DFT results

amorphous InGaZnO_x (In/Ga/Zn molar ratio 3/1/2), In atom (bonded to 6 O; 2.71 Å from the defect) at interstitial H (charge -1; as a hydroxyl; nearest metals Zn at 2.2 Å, In at 2.5 Å, In at 2.7 Å, Ga at 3.3 Å and Ga at 3.3 Å) by r²SCAN (remark: such values missed their lab check, which had only other elements; a learned potential made the glass; the structure isn't a minimum in HSE06; it may ionize in a larger cell; metals trap two of the electrons, and in HSE06 such forms are almost never as stable as charge +1; includes a lasting rearrangement of the glass) -> ¹¹⁵In quadrupolar coupling constant C_Q -211 MHz, quadrupole asymmetry parameter η 0.36
amorphous phase of InGaZnO4 (270 K/ps quench), In atom (neighbours O at 2.10, 2.15, 2.21, 2.26 and 2.29 Å; H at 1.85 Å; nearest metal In at 3.07 Å; 1.85 Å from the defect) at interstitial H (charge -1; as H on metal; nearest metals In at 1.8 Å, In at 1.9 Å, In at 2.6 Å, Zn at 3.2 Å and In at 3.6 Å) by HSE06 on r2SCAN geometries (remark: such values missed their lab check, which had only other elements; a learned potential made the glass; usually not the lowest form at this charge) -> ¹¹⁵In quadrupolar coupling constant C_Q 168 MHz, quadrupole asymmetry parameter η 0.80
amorphous InGaZnO_x (In/Ga/Zn molar ratio 10/1/1), In atom (bonded to 6 O; 3.35 Å from the defect) at interstitial H (charge -1; as H on metal; nearest metals In at 1.8 Å, In at 1.9 Å, Ga at 3.1 Å, Ga at 3.3 Å and In at 3.3 Å) by HSE06 on r2SCAN geometries (remark: such values missed their lab check, which had only other elements; a learned potential made the glass; usually not the lowest form at this charge; includes a lasting rearrangement of the glass; the sign means little, as η is near 1) -> ¹¹⁵In quadrupolar coupling constant C_Q -149 MHz
In-Zn-O in the amorphous phase (In:Zn at. ratio 5:1), In atom (bonded to 5 O; 3.11 Å from the defect) at interstitial H (charge -1; as H on metal; nearest metals In at 1.8 Å, In at 2.6 Å, In at 2.7 Å, In at 3.0 Å and In at 3.1 Å) by r²SCAN (remark: such values missed their lab check, which had only other elements; a learned potential made the glass; usually not the lowest form at this charge) -> ¹¹⁵In quadrupolar coupling constant C_Q -268 MHz, quadrupole asymmetry parameter η 0.64